First-principles data

We ran HSE06 on Na₄O₅Se [P1̄] and found that its calculated E_gap is 3.4 eV.
We ran r²SCAN on Cs₂F₆GaRb [Fm3̄m] and found that its calculated E_gap is 7.2 eV.